Computed values

compound	space group	system	functional	remark	result
amorphous In-Ga-Zn oxide (In:Ga:Zn = 2:3:1)	-	Ga atom (neighbours O at 1.83, 1.85, 1.86 and 1.90 Å; nearest metal Ga at 2.97 Å), defect-free, quenched sample 1	r²SCAN ΔSCF	not checked against measurements; a learned potential made the glass	Ga 2p core-level binding energy shift relative to the Ga average in the defect-free film 0.26 eV
formation of the OsH2⁺/H⁻ ion pair in electron collisions with free OsH3 molecules	-	-	CCSD(T)//ωB97X-D3(BJ)	not checked against measurements	thermodynamic threshold energy at 0 K 10.57 eV
AlN(0001), with NH2 on three in four of the top Al atoms and NH3 on the rest	-	reaction NH2* + EtOH → OEt* + NH3 (EtOH = ethanol), 1.00 nm² cell	r²SCAN+rVV10	an unconfirmed saddle; the polar slab has an unscreened field	H–N separation at the saddle point for the bond that forms 1.01 Å; Al–O separation at the saddle point for the bond that forms 2.10 Å; d_TS(O–H) of the bond cleaved in the reaction 2.09 Å; d_TS(Al–N) of the bond cleaved in the reaction 2.06 Å; lower limit on the imaginary-mode wavenumber at the TS 44 cm⁻¹
a-In–Ga–Zn–O with cation ratio In:Ga:Zn = 2:1:1	-	O atom (bonded to 1 In and 2 Ga; 3.43 Å from the defect) at an O vacancy (charge +2; the missing O was bonded to 2 In and 1 Ga; nearest metals In at 2.2 Å, Ga at 2.9 Å, Zn at 3.2 Å, In at 3.4 Å and Ga at 3.8 Å)	r2SCAN meta-GGA	not checked against measurements; a learned potential made the glass; without the cell's charged background, about 0.2 eV higher per unit of positive charge; with the core hole its sign may differ	initial-state oxygen 1s core-electron binding energy minus its mean value in the film without defects -0.23 eV; initial-state O 1s core-level shift (CLS) from the same atom's binding energy in the pristine structure 0.09 eV
a-SiO2 with an areal fluorine density of 4.1×10¹⁴ cm⁻²	-	ligand transfer F* + AlCl(CH3)2 → Cl* + AlF(CH3)2, which hands Cl to a top Si atom (originally bonded to 3 O and 1 F), 1.45 nm² slab cell	ωB97M-V//r²SCAN+rVV10	r2SCAN+rVV10 missed its lab check on barriers; a higher saddle may lie on the way; one patch of a glass that a learned potential made	intrinsic activation energy (relative to the adsorbed reactant) 1.10 eV; transition-state energy relative to the separated reactants 0.28 eV; effective barrier including desorption, defined as the largest rise from any state to a later state 1.15 eV
the gas-phase dissociative ionization e⁻ + AsCl2(SH) → AsCl(SH) + Cl⁺ + 2 e⁻	-	-	B2GP-PLYP-D3(BJ)//ωB97X-D3(BJ)	not checked against measurements	thermodynamic threshold energy at 0 K 15.97 eV
monoclinic HfO2	P21/c	C on O's site next to F on O's site, charge 0, spin 1/2, on the O site with 4 Hf at a mean 2.20 Å and the O site with 3 Hf at a mean 2.08 Å, about C1 symmetry, nucleus: Hf with 6 O at 2.06 to 2.25 Å and 1 C at 2.24 Å, 2.24 Å from the atom with the most spin	PBEsol on HSE06 geometries	this charge is never the stable one	spin density integrated over the atom's Voronoi cell 0.030 electrons
β-Si3N4	P63/m	Cr on Si's site, charge 0, spin 1, about Cs symmetry, nucleus: Si with 4 N at 1.73 to 1.74 Å, 2.98 Å from the atom with the most spin	HSE06 hybrid DFT	the isotropic part lacks core polarization	weakest principal silicon-29 hyperfine coupling -9.16 MHz; ²⁹Si hyperfine parameter A_2 (principal values ordered by magnitude) -9.29 MHz; largest-magnitude principal component of A(²⁹Si) -12.2 MHz
short-circuited NbN(111)/GaN(0001)/NbN(111) capacitor with a wurtzite film and N-terminated electrodes	-	8 cation layers thick, rock-salt NbN strained to match the film, abrupt interfaces, single domain	PBEsol in Quantum ESPRESSO on r²SCAN+rVV10 geometries	the same calculation in HSE06 missed its lab check; in GaN, electron barriers came out too high and hole barriers too low	electron barrier height for polarization directed away from the interface 1.24 eV; n-type SBH (polarization into the interface) 0.88 eV; hole Schottky barrier height with polarization pointing away from the interface 0.70 eV; hole barrier Φ_h at the interface with positive bound polarization charge 1.06 eV
copper dialuminide	I4/mcm	Cr diffusing by the vacancy mechanism, substituting for Al, as a complex with a vacant Al site	RPBE on r²SCAN geometries	not checked against measurements; an upper bound; activation energies built on it missed their lab check	migration barrier within the (110) plane 0.99 eV; upper bound on the barrier to 3D long-range migration, E_m 1.51 eV; maximum saddle-point energy of the dopant-moving jumps, with the lowest dopant–vacancy pair as zero 0.91 eV
clean Ru(0001)	-	etch step CF4(g) → CF3 (on 1 Ru) + F (on 3 Ru) (CF4 breaking its C-F bond), 1.01 nm² slab cell	rev-vdW-DF2//r²SCAN+rVV10	not checked against measurements	initial-state adsorption energy E_ads (negative values indicate binding) -0.13 eV; reaction energy from the separated reactants to the product -0.76 eV
thermal ALD recipe for Rh on Rh(111) that doses ethylcyclopentadienylrhodium dicarbonyl, O3 and H2 in that order	-	doses: 10 Pa for 2 s then 100 Pa for 10 s then 100 Pa for 10 s, with 5 s purges	a mean-field microkinetic model on optB88-vdW//rev-vdW-DF2 (worse than guessing on published processes)	this model missed its lab check; depends on steps whose barriers are unknown; the model has no sink for the precursor's carbon, so any that stays limits growth	T_min of the ALD window (scan range 50–400 °C) 125 °C